First-principles data

DFT (LDA) predicts that Cu2YMnSe4 (space group I-42m) has a DOS within ~0.2 eV of E_F of 0.525 states/eV per atom, a degree of spin polarisation around E_F of 99.21 % and a largest local spin magnetic moment μ_spin of 3.755 μB.
r²SCAN+SOC predicts that Nb₅Sb (space group Cmmm) has a DOS within ~0.2 eV of E_F of 0.766 states/eV per atom.
DFT (LDA) gives Ta₂GaSe₂ (space group R3̄m) (+1.5% biaxial strain in the (0001) plane, other dimensions held) a DOS within ~0.2 eV of E_F of 0.462 states/eV per atom.
DFT-r2SCAN gives Ba₂Cd₂Sb₂O (space group I4/mmm) (on the lattice of Ba2Sr2Sb2O) a DOS within ~0.2 eV of E_F of 0.271 states/eV per atom.
AM05 gives Ru₆PtPd (space group Fm3̄m) (on the lattice of Fe6PtPd) a DOS within ~0.2 eV of E_F of 0.912 states/eV per atom.
rSCAN gives sodium zinc antimonide (space group P4/nmm) (-1.5% biaxial strain in the (001) plane) a DOS within ~0.2 eV of E_F of 0.077 states/eV per atom.
DFT-r2SCAN predicts that CaNiSn (space group P4/nmm) (-2% uniaxial strain along [001]) has a DOS within ~0.2 eV of E_F of 0.700 states/eV per atom, a strain energy per atom of 2.626 meV/atom and a uniaxial normal stress (compression negative) of -1.721 GPa.
DFT (LDA) gives ZrSnSe₂Te₂ (space group P3̄m1) a DOS within ~0.2 eV of E_F of 0.317 states/eV per atom.